crystal, space group, case, method, distance from As to its nearest atom (on the site nearest the fault plane) [Å], distance from As to its nearest atom (far from the fault) [Å], relaxation volume (far from the fault) [Å³]
cubic Al (aluminum), "Fm-3m, No. 225", As_Al at the unstable stacking fault along the 1/6[11-2] slip path on (111), r²SCAN, 2.806, 2.844, 2.9